{"formula": "ScFe2BC", "sg": "Cmcm", "xc": "DFT (r2SCAN)", "mean Bader charge (Sc) [e]": 1.73, "mean Bader charge (Fe) [e]": 0.32, "mean Bader charge (B) [e]": -0.83, "mean Bader charge (C) [e]": -1.54}
{"formula": "monoclinic Ca2FeAl2Si3O13", "sg": "P2_1/m", "xc": "r2SCAN+U", "field gradient Vzz (Fe) [×10²¹ V/m²]": -11.1, "field gradient's asymmetry (Fe)": 0.36}
{"formula": "BaPo(BO3)2", "sg": "R-3", "xc": "r2SCAN shifted to the HSE06 gap", "refractive index at long wavelengths": 1.90, "electronic permittivity": 3.61, "refractive index at 589 nm": 1.94, "birefringence at long wavelengths": 0.089, "birefringence at 589 nm": 0.102, "Abbe number": 29}
{"formula": "triclinic Fe3TiO6", "sg": "P1", "xc": "r2SCAN+U shifted to the HSE06 gap", "refractive index at 589 nm (at 34° from b)": 2.00, "refractive index at 589 nm (at 45° from c)": 2.45, "refractive index at 589 nm (at 21° from a)": 2.51}
{"formula": "monoclinic Cs3Ba2NpS6", "sg": "C2/m", "xc": "r2SCAN+rVV10", "electrons per atom (filled shells, Cs 5p)": 6.0, "band centre from the valence band top (filled shells, Cs 5p) [eV]": -8.26, "electrons per atom (filled shells, Ba 5p)": 6.0, "band centre from the valence band top (filled shells, Ba 5p) [eV]": -12.09, "electrons per atom (filled shells, Np 6d)": 2.6, "electrons per atom (filled shells, Np 5f)": 3.9}
{"formula": "hexagonal Hf5In3B", "sg": "P6_3/mcm", "xc": "DFT (r2SCAN)", "width of hyperbolic range [eV]": 0.00, "mean interband ε2 from 800 to 2500 nm": 33}
{"formula": "cubic CaAgAu4", "sg": "F-43m", "xc": "DFT (r2SCAN)", "reflectance (450 nm) [%]": 61, "reflectance (550 nm) [%]": 54, "reflectance (633 nm) [%]": 62, "reflectance (650 nm) [%]": 65}
{"formula": "monoclinic Ba3HfTa4O15", "sg": "Pc", "xc": "DFT (r2SCAN)", "electron effective mass [m_e]": 1.10}